Calculated properties

tetragonal SrTiO3 (I4/mcm), neutral O vacancy (6-fold site), 40-atom cell, from the pure elements by GGA-PBEsol => E_form 5.3 eV
Ta6C2N (P312), neutral C vacancy (site 1 of 2), 27-atom cell, from the pure elements by GGA-PBEsol => E_form 2.6 eV
CaCdSn (#157), neutral cadmium vacancy (V_Cd), 27-atom supercell, referenced to the pure elements by PET-MAD-S 1.6 (machine-learned potential) => E_form 1.1 eV
BiSbSeTe2 (#8), neutral selenium vacancy (V_Se) (6-fold site), 30-atom supercell, referenced to the pure elements by DFT-LDA (remark: doubtful: it includes the strain energy of another functional's geometry) => E_form 2.2 eV
PbFCl (#59), neutral chlorine vacancy (V_Cl), in-plane strain: -2% biaxial, plane: (100), cell size: 24 atoms, μ_i = μ_i(pure element) by DFT-LDA (remark: doubtful: it includes the strain energy of another functional's geometry) => E_form 3.9 eV
pyrochlore In2Mn2O7, neutral manganese interstitial (Mn_i), 44-atom supercell, referenced to the pure elements by revTPSS (remark: doubtful: it includes the strain energy of another functional's geometry) => E_form 2.1 eV
CdZn2Se3 (P63mc), neutral Zn vacancy (site 1 of 2), 48-atom cell, from the pure elements by vdW-DF-cx (remark: doubtful: it includes the strain energy of another functional's geometry) => E_form 2.9 eV
TiTaAl4 (Amm2), neutral H interstitial, 36-atom cell, from the pure elements by GGA-PBE => E_form 0.4 eV
BaTiO3 (#6), neutral barium interstitial (Ba_i), 30-atom supercell, referenced to the pure elements by DFT-LDA (remark: doubtful: it includes the strain energy of another functional's geometry) => E_form 5.5 eV
CdI2-type SnSe2, neutral tin antisite on the selenium site (Sn_Se), in the selenium-rich limit, using a cell of 27 atoms by DFT-LDA => E_form 2.6 eV
Ca4In2N (#141), neutral interstitial carbon atom (C_i), 28-atom supercell, referenced to the pure elements by DFT-LDA (remark: doubtful: it includes the strain energy of another functional's geometry) => E_form 2.4 eV
hcp Li (#194), neutral lithium interstitial (Li_i), 48-atom supercell, referenced to the pure elements by SevenNet-l3i5 (machine-learned potential) => E_form 0.6 eV
TiWCS (P-6m2), neutral S vacancy (next to 6 W), 32-atom cell, from the pure elements by MACE-MPA-0 (machine-learned potential) => E_form 2.1 eV
AlBAs2 (I212121), neutral Al vacancy (site 2 of 2), 32-atom cell, from the pure elements by r2SCAN meta-GGA => E_form 2.7 eV
L12 TiRh3, neutral titanium vacancy (V_Ti), in the titanium-rich limit, using a cell of 32 atoms by PET-OMat-S (machine-learned potential) => E_form 4.6 eV
CdHgZnSe3 (#44), neutral mercury vacancy (V_Hg), 30-atom supercell, referenced to the pure elements by PET-OMat-S+D3(BJ) (machine-learned potential) => E_form 2.0 eV
Mn2PAsS6, neutral manganese vacancy (V_Mn) in a sheet, 30-atom supercell, referenced to the pure elements by PET-OMat-S (machine-learned potential) => E_form 1.4 eV
TiSn3Se8 (#164), neutral interstitial copper atom (Cu_i), 36-atom supercell, referenced to the pure elements by PET-OMAD-S (machine-learned potential) (remark: doubtful: it includes the strain energy of another functional's geometry) => E_form 0.0 eV
TiAl3 (#65), neutral aluminum antisite on the titanium site (Al_Ti), in the titanium-rich limit, using a cell of 36 atoms by revTPSS (remark: doubtful: it includes the strain energy of another functional's geometry) => E_form 1.4 eV
ordered Hf0.25Ti0.75Si (#6), neutral silicon vacancy (V_Si) (site 1 of 4), 32-atom supercell, referenced to the pure elements by revTPSS (remark: doubtful: it includes the strain energy of another functional's geometry) => E_form 3.1 eV
CoPdTe4 (P2/m), neutral B interstitial, under -1.6% of biaxial strain in the (001) plane ({10-10} on the underlying hexagonal axes), 24-atom cell, from the pure elements by r2SCAN meta-GGA (remark: doubtful: it includes the strain energy of another functional's geometry) => E_form 2.7 eV
ordered Sc0.25Ga0.25Al0.5N (#6), neutral nitrogen vacancy (V_N) (next to 1 Al, 1 Ga and 2 Sc), +3% biaxial strain in the (010) plane ({11-20} of the parent hexagonal lattice), 32-atom supercell, relative to the pure elements by GGA-PBEsol => E_form 3.7 eV
Sn2GeS2Se4, neutral germanium antisite on the tin site (Ge_Sn) (next to 3 S and 3 Se) in a sheet, 27-atom supercell, referenced to the pure elements by GGA-PBEsol (remark: doubtful) => E_form 0.6 eV
Ta6O (#12), neutral oxygen vacancy (V_O), in the tantalum-rich limit, using a cell of 28 atoms by GGA-PBEsol => E_form 0.5 eV